DFT results

At the PET-OMAD-S+D3(BJ) (machine-learned potential) level, Bi1 Sb5 Te9 in No. 156 shows a formation enthalpy of -0.1 eV atom⁻¹.